DFT results

formula	space group	functional	formation energy from the elements [eV atom⁻¹]
C10H10BrNO3S	P-1	r²SCAN+rVV10	-0.22
Mo2TaSe4S2	R3m	r²SCAN+rVV10	-0.91
PaAuRbSe3	Cmcm	r²SCAN+rVV10	-1.28
Sn2CuAgTe4	Fmm2	r²SCAN+rVV10	-0.09
BiCe3O4Cl4	Pmm2	r²SCAN+U	-3.00
Zn4ZrTiO8	C2/m	r2SCAN	-2.38
Zn4La3Si4	Immm	r2SCAN	-0.65
Ba3ScHf2O9	P-3m1	r2SCAN	-3.45
SrRhGa4Ge2	P4/mmm	r2SCAN	-0.46
AlCo3Sc2	R-3m	r2SCAN	-0.37
C6H7NO2	P-1	r²SCAN+rVV10	-0.29
Cu2YNaSb2	P-3m1	r2SCAN	-0.62
MgHgS2	R-3m	r2SCAN	-0.89
K5CaTaP4	Cc	r²SCAN+rVV10	-0.76
Rb4BaPu3O12	R-3	r²SCAN+U	-2.58
CeP2Se6	P42/m	r²SCAN+rVV10	-0.71
KTl2Br4	P2/m	r²SCAN+rVV10	-1.05
Zn11MnSc	C2/m	r2SCAN	-0.16
W5V6Ta	Immm	r2SCAN	-0.06
IrCo2ScB	P4/mmm	r2SCAN	-0.47
α-Bi4Rh	-	r²SCAN+rVV10	-0.14
Zn2Au5Pd	Pbam	r2SCAN	-0.22
NiFeGe	P21/m	r2SCAN	-0.12
EuFe2B6	Immm	r2SCAN	-0.39